DFT results

| Crystal | Symmetry | System | Theory | Remark | Result |
|---|---|---|---|---|---|
| amorphous oxide with a metal composition of In:Ga:Zn = 10:1:1 | - | In atom (bonded to 5 O; 3.58 Å from the defect) at an O vacancy with one H 3.3 Å away (charge -1; as H on metal; the missing O was bonded to 2 Ga and 1 Zn; the metals nearest to the vacant site are Ga at 1.6 Å, In at 2.0 Å, Ga at 2.2 Å, Zn at 3.3 Å and In at 3.7 Å) | r²SCAN | not checked against measurements; a learned potential made the glass; it may ionize in a larger cell; metals trap two of the electrons, and in HSE06 such forms are almost never as stable as charge +1; includes a lasting rearrangement of the glass; without the cell's charged background, about 0.2 eV higher per unit of positive charge; with the core hole its sign may differ | initial-state In 1s binding-energy shift (relative to its element's mean in the defect-free film) 0.23 eV; initial-state In 1s binding-energy shift (relative to the same atom without the defect) 0.13 eV |
| vanadium nitride (VN) | P-6m2 | platinum on the vanadium site | r²SCAN | - | Bader charge of Pt 0.32 e; magnetic moment of Pt 0 μB; relaxation volume 5.5 Å³; shortest Pt-N distance 2.12 Å; shortest Pt-V distance 2.61 Å |
| Al vacancy in the interfacial region of pseudomorphic Al0.25Ga0.75N on GaN(0001) | - | Al0.25Ga0.75N side, 1.6 Å from interface 1, adjacent GaN (0001) with Ga polarity, 4 N bonded site | HSE06 | one site in one model; the defect moves or rebonds away from this site; this method missed its lab check | effective correlation energy U (charge +3) 0.93 eV |
| clean Ta(110) | - | Cl atom (bonded to 4 Ta of the surface) of reacted WCl5 (split into ClW (on Ta) and 4 × Cl (on Ta)), at a coverage of 0.81/nm² | PBEsol ΔSCF on r²SCAN+rVV10 geometries | not checked against measurements; other products may be lower | core-level Cl 2p3/2 binding-energy shift (relative to Cl bonded to H in gaseous HCl, after adding the adsorbate-free surface's work function) -2.58 eV |
| 6L WSe2 (AbA/BcB/CaC/AbA/CaC/BcB) | - | site letters run upward through the stack, cations lowercase and anions uppercase | LDA | not checked against measurements | spacing between the facing atomic planes of layers 1 and 2 (from the bottom) 3.077 Å; spacing between the facing atomic planes of layers 2 and 3 (from the bottom) 3.086 Å; spacing between the facing atomic planes of layers 3 and 4 (from the bottom) 3.088 Å; spacing between the facing atomic planes of layers 4 and 5 (from the bottom) 3.086 Å; spacing between the facing atomic planes of layers 5 and 6 (from the bottom) 3.077 Å |
| the reaction Si2H6* → SiH3SiH2* + H* on Mo(110) precovered with 6.2 I per nm² | - | 1.12 nm² cell | harmonic transition-state theory on rev-vdW-DF2 | this method missed its lab check on clean surfaces' barriers; it may split as it lands; the saddle is mainly another motion than the bond's breaking; may be too fast, as any rise to the separated fragments isn't counted; a reactant or product has no intact minimum | log10 of the forward rate constant in s⁻¹ (200 °C) 10.2; log10 of the forward rate constant in s⁻¹ (300 °C) 10.3; log10 of the forward rate constant in s⁻¹ (400 °C) 10.4 |
| wurtzite AlN with Sr on 12.5% of the cation sites and Hf on 12.5% of the cation sites | - | stress-free, one quasi-random Al36Sr6Hf6N48 cell | LDA | the same calculation in r2SCAN+rVV10 missed its lab check | electromechanical coupling kt² 7.9 % |
| hydroxylated α-Al2O3(0001), with 15.3 bridging OH per nm² | - | N atom (in C10H24N3W; bonded to C and W; accepting an H bond from O; one of 2 alike) of the adsorbed product of the step O-H* + W(NtBu)2(NMe2)2 → O-W(NtBu)2(NMe2)* + HNMe2, coverage 0.73 per nm² | PBEsol ΔSCF on r²SCAN+rVV10 geometries | not checked against measurements; the product may have lower forms | core-level N 1s binding-energy shift (relative to N bonded to C and W in gaseous W(NtBu)2(NMe2)2) -1.60 eV |